{"formula": "CrNi₅C₂N₂", "sg": "#8", "xc": "PBEsol", "theoretical density [g/cc]": 7.742, "average nearest-neighbor distance ⟨d_NN⟩ [Å]": 1.923, "lattice parameter a [Å]": 9.568, "unit-cell edge length b [Å]": 2.685, "c lattice constant [Å]": 6.658, "∠(a, c) of the conventional cell [°]": 94.46}
{"formula": "Ta₅V₄Mo", "sg": "#8", "xc": "r2SCAN", "theoretical density [g/cc]": 12.58, "average nearest-neighbor distance ⟨d_NN⟩ [Å]": 2.673, "lattice parameter a [Å]": 13.05, "unit-cell edge length b [Å]": 4.484, "c lattice constant [Å]": 5.479, "∠(a, c) of the conventional cell [°]": 97.55}
{"formula": "BaAu₃TlIn₂", "sg": "#6", "xc": "r2SCAN", "theoretical density [g/cc]": 11.03, "average nearest-neighbor distance ⟨d_NN⟩ [Å]": 2.905, "lattice parameter a [Å]": 7.964, "unit-cell edge length b [Å]": 4.707, "c lattice constant [Å]": 9.332, "∠(a, c) of the conventional cell [°]": 90.14}
{"formula": "Ti₃Se₄STe", "sg": "#8", "xc": "r2SCAN+D3(BJ)", "theoretical density [g/cc]": 5.093, "average nearest-neighbor distance ⟨d_NN⟩ [Å]": 2.503, "lattice parameter a [Å]": 6.144, "unit-cell edge length b [Å]": 10.65, "c lattice constant [Å]": 6.174, "∠(a, c) of the conventional cell [°]": 90.97}
{"formula": "La₄Lu₂IrTe₂", "sg": "#38", "xc": "PBEsol", "theoretical density [g/cc]": 9.046, "average nearest-neighbor distance ⟨d_NN⟩ [Å]": 3.075, "lattice parameter a [Å]": 3.891, "unit-cell edge length b [Å]": 14.91, "c lattice constant [Å]": 8.559, "average distance d_avg from La to the 2 nearest atoms [Å]": 2.988}
{"formula": "Pt4SeS3", "sg": "Pm-3m", "xc": "r2SCAN", "theoretical density [g/cc]": 12.08, "average nearest-neighbor distance ⟨d_NN⟩ [Å]": 2.541, "lattice parameter a [Å]": 5.083, "average distance d_avg from S to the 6 nearest atoms [Å]": 2.541, "average distance d_avg from Se to the 6 nearest atoms [Å]": 2.541}
{"formula": "ordered In₀.₄Al₀.₄Ga₀.₂P₀.₈As₀.₂", "sg": "#44", "xc": "r2SCAN", "theoretical density [g/cc]": 4.017, "average nearest-neighbor distance ⟨d_NN⟩ [Å]": 2.411, "lattice parameter a [Å]": 4.009, "unit-cell edge length b [Å]": 20.01, "c lattice constant [Å]": 5.690, "average distance d_avg from Al to the 4 nearest atoms [Å]": 2.388}
{"formula": "ordered Al₀.₇₅Ga₀.₂₅SF", "sg": "#156", "xc": "HSE06+D3", "theoretical density [g/cc]": 2.502, "average nearest-neighbor distance ⟨d_NN⟩ [Å]": 1.879, "lattice parameter a [Å]": 7.247, "c lattice constant [Å]": 5.179, "average distance from Ga to the nearest atom [Å]": 1.763, "average distance from Al to the nearest atom [Å]": 1.651}
{"formula": "Sn2TaSe6", "sg": "R-3", "xc": "r2SCAN+D3(BJ)", "theoretical density [g/cc]": 6.365, "average nearest-neighbor distance ⟨d_NN⟩ [Å]": 2.626, "lattice parameter a [Å]": 6.613, "c lattice constant [Å]": 18.44, "average distance d_avg from Sn to the 6 nearest atoms [Å]": 2.738}
{"formula": "Sc3InTi2Zn2N2", "sg": "Fmmm", "xc": "r2SCAN", "theoretical density [g/cc]": 5.203, "average nearest-neighbor distance ⟨d_NN⟩ [Å]": 2.303, "lattice parameter a [Å]": 8.174, "unit-cell edge length b [Å]": 8.701, "c lattice constant [Å]": 9.050, "average distance d_avg from Sc to the 2 nearest atoms [Å]": 2.170}
{"formula": "KHg₄As₃", "sg": "#123", "xc": "PBEsol", "theoretical density [g/cc]": 8.806, "average nearest-neighbor distance ⟨d_NN⟩ [Å]": 2.820, "lattice parameter a [Å]": 5.152, "c lattice constant [Å]": 7.574, "average distance d_avg from As to the 5 nearest atoms [Å]": 2.809}
{"formula": "Sc₄CSe₂S", "sg": "#65", "xc": "r2SCAN", "theoretical density [g/cc]": 4.412, "average nearest-neighbor distance ⟨d_NN⟩ [Å]": 2.478, "lattice parameter a [Å]": 7.464, "unit-cell edge length b [Å]": 10.57, "c lattice constant [Å]": 3.645, "average distance d_avg from Se to the 6 nearest atoms [Å]": 2.638}